Calculations on Ta(110) deposited on Er(0001), coincidence cell 3 with r²SCAN+rVV10 yield a W_sep of 3.38 J/m2, a shortest nearest-neighbour distance across the interface of 2.92 angstrom and a work function of Ta minus that of Er of 1.66 eV.

Calculations on SrO2(001) deposited on Cu2ZnSnS4(001) with r²SCAN+rVV10 yield a W_sep of 0.486 J/m2, a shortest nearest-neighbour distance across the interface of 2.04 angstrom and an interface dipole of -0.958 eV.

With r²SCAN+rVV10, we obtain for CrSb(10-11) deposited on PtS(100) (remark: this method failed a lab check: work of separation) a W_sep of 2.41 J/m2.

Calculations on Ge(110) deposited on CaZrO3(001), coincidence cell 2 with r²SCAN+rVV10 yield a W_sep of 1.31 J/m2, a shortest nearest-neighbour distance across the interface of 1.91 angstrom and an interface dipole of 1.76 eV.